DFT results

* F on O's site in amorphous In-Ga oxide (In:Ga = 2:1), mean over 4 sites with 2 In + 1 Ga around the replaced O: HSE06 (remark: a learned potential made the glass; not checked against measurements; the sites that gave a value needn't be typical; some of the neutral vacancies are shallow in r2SCAN, and may ionise in a larger cell) Fermi level, counted upwards from the conduction band minimum, at which the ion takes two electrons and parts into a neutral O vacancy and a distant ion (charge +1) 0.94 eV
* zero-bias MIM junction of FE Hf<sub>0.5</sub>Zr<sub>0.5</sub>O<sub>2</sub>(001) (Pca2_1) with Au(111) on both sides, 8 cation planes thick, ordered alloy, fcc Au strained to fit the film, abrupt single-domain model, polarization counted from cubic fluorite, polarized from bottom to top, with one O moved from the film's outermost layer into the electrode at the top interface, one per 79 Å², neutral cell: PBEsol with a finer k-mesh on r2SCAN+rVV10 geometries (remark: the same calculation in r2SCAN+rVV10 missed its lab check; an electrode reconstructed; the defect may be spread over several sites) energy to remove that O from the film and insert it into the electrode 3.49 eV
* cubic diamond (C), magnesium–oxygen complex (Mg<sub>C</sub>–O<sub>C</sub>), charge +1, spin 3/2, about Cs symmetry, nucleus: C with 4 C at 1.52 to 1.55 Å, 5.38 Å from the atom with the most spin, mean of 2 alike: HSE06 (remark: the ground state is unsure) smallest-magnitude principal value of the ¹³C hyperfine tensor 7.57 MHz, principal ¹³C hyperfine coupling constant of intermediate magnitude 7.67 MHz, largest-magnitude principal component of the carbon-13 HFC tensor 12.9 MHz, core contribution to A<sub>iso</sub>(¹³C) -1.66 MHz
* substitutional I at the Ni site 3.3 Å below the Ni/Si-terminated NiSi(010) surface, shortest axis b, longest axis c: RPBE on rescaled rev-vdW-DF2 geometries (remark: the same calculation in rev-vdW-DF2 missed its lab check on pure metals; metastable, as a structure with a displaced host atom lies over 1 eV lower; reference state: metastable, as a structure with a displaced host atom lies lower) segregation energy relative to the equivalent site 5.0 Å below the surface (negative if this site is favored) -0.31 eV
* hydroxylated monoclinic HfO2(-111), with 2.3 terminal OH and 2.3 bridging OH per nm², band of the C-C stretch of CH3 bonded to C (2 modes per cell) at the reacting site after the step O-H* + AlEt3 → O-AlEt2* + C2H6, 1.3 nm² cell: rev-vdW-DF2 (remark: the product may have lower forms) average bond length for the stretching mode 1.538 Å
* a-Ga-Zn-O (cation ratio Ga:Zn = 1:5), O atom (bonded to 4 Zn at 1.94 to 2.09 Å), undefected host, quenched structure no. 3: HSE06 on r2SCAN geometries (remark: such values missed their lab check; a learned potential made the glass) C_Q (e²qQ/h) of ¹⁷O -2.62 MHz
* a-Ga-Zn-O (cation ratio Ga:Zn = 5:1), O atom (neighbours Ga at 1.87 Å (which has 4 O), Ga at 1.90 Å (5 O), Ga at 1.92 Å (4 O); 2.57 Å from the defect) at interstitial H (charge -1; as H on metal; nearest metals Ga at 1.7 Å, Zn at 1.7 Å, Ga at 3.0 Å, Ga at 3.1 Å and Ga at 3.2 Å): r2SCAN (remark: such values missed their lab check; a learned potential made the glass; usually not the lowest form at this charge; includes a lasting rearrangement of the glass) C_Q (e²qQ/h) of ¹⁷O 3.99 MHz, η (EFG) 0.56
* free-standing wurtzite (P6_3mc) AlN(0001) slab with 7 cation layers, 2 × 2, OH⁻ and H⁺ adsorbed on the positive and negative faces respectively, 3 of each per cell, 1 La for Al per 33 Å² cell in the outermost cation layer on the positive side: r2SCAN+rVV10 (remark: not checked against measurements; includes a lasting rearrangement of the host) average effective coordination number of La 5.3, average nearest-neighbor bond length of La 2.478 Å, average Bader charge on the lanthanum atoms 2.14 e, average change in the vectors between bonded atoms far from any dopant 0.00 Å
* hydroxylated β-Ga<sub>2</sub>O<sub>3</sub>(010) with 5.8 terminal and 5.8 bridging OH/nm², reaction O-H* + GaMe2(OiPr) → O-GaMe(OiPr)* + CH4 (first ligand exchange), 1.37 nm² surface cell: r2SCAN+rVV10 (remark: this method missed its lab check on barriers; a higher saddle may lie on the way; other bonds change too) E<sub>a</sub> (relative to the adsorbed state) 1.29 eV, TS energy vs. separated reactants -0.74 eV, reverse barrier from the adsorbed products 1.89 eV, overall reaction barrier, maximum energy rise from any state to a subsequent state, including product desorption 1.29 eV
* elementary step HN(CH<sub>3</sub>)<sub>2</sub>* → N(CH<sub>3</sub>)<sub>2</sub>* + H* at the Al/Ru-terminated (110) surface of RuAl: rev-vdW-DF2 (remark: not checked against measurements) energy change of the surface reaction, each species adsorbed on its own -0.02 eV
* N(CH<sub>3</sub>)<sub>2</sub> adlayer on Al-terminated Ni<sub>2</sub>Al<sub>3</sub>(10-11), surface cell area 1.21 nm²: RPBE//rev-vdW-DF2 (remark: not checked against measurements; the surface itself rearranges; may be far too high, as forms that rebuild the surface were set aside) average formation energy per adsorbate at a coverage of 6.6 nm⁻², relative to gas-phase CH<sub>4</sub>, NH<sub>3</sub> and H<sub>2</sub> 3.18 eV
* Ta2AlC (space group P63/mmc), Ti on Al's site: RPBE on r2SCAN geometries (remark: not checked against measurements) Ti impurity formation energy, referenced to bulk Ti and bulk Al 0.46 eV
* InP (space group F-43m), Mn on In's site at the P core of the 30° Shockley partial, Burgers vector 1/6⟨112⟩, line along ⟨110⟩, glide plane (111), core structure: glide set, with its core atoms paired along the line, one defect per 16.7 Å of line: HSE06 on r2SCAN geometries (remark: not checked against measurements) stable q (core site, E<sub>F</sub> − E<sub>V</sub> = E<sub>g</sub>/2) -1 e, stable q (bulk site, E<sub>F</sub> − E<sub>V</sub> = E<sub>g</sub>/2) -1 e, Fermi level above the bulk VBM at which the defect in the bulk changes between charge states 0 and -1 0.11 eV
* amorphous InGaZnO4 of low density (5.24 g/cm³), O atom (bonded to 2 Ga and 1 Zn; 3.17 Å from the defect) at interstitial H (charge +1; as a hydroxyl; nearest metals Ga at 2.4 Å, In at 2.6 Å, Zn at 2.7 Å, Ga at 2.9 Å and Zn at 3.4 Å): r2SCAN (remark: such values missed their lab check; a learned potential made the glass) C_Q (e²qQ/h) of ¹⁷O 4.92 MHz, η (EFG) 0.53
* reaction AlH3(N(CH3)3)* → AlH3* + N(CH3)3* on Ru(0001) precovered with 3.1 Me-amd per nm², 1.59 nm² cell, Me-amd: N,N'-dimethylacetamidinate: rev-vdW-DF2 (remark: the barrier may be too high, as the path starts above the reactants' lowest state) Al-N separation at the saddle point for the dissociating bond 2.53 Å, rigid-slab imaginary frequency at the first-order saddle point, given as a positive number 43 cm⁻¹, net adsorbate charge at the transition state from Bader analysis 0.37 e, zero-point energy contribution to the forward activation barrier -0.04 eV
* amorphous In-Ga-Zn-O (In:Ga:Zn = 2:1:3), O atom (bonded to 1 In and 3 Zn; 2.57 Å from the defect) at two interstitial H from a split H2 (charge 0; as one H on metal and a hydroxyl; the metals nearest to either H are Zn at 1.7 Å, Zn at 1.8 Å, Zn at 2.2 Å, In at 2.6 Å and In at 2.8 Å): r2SCAN (remark: such values missed their lab check; a learned potential made the glass) C_Q (e²qQ/h) of ¹⁷O -2.12 MHz, η (EFG) 0.83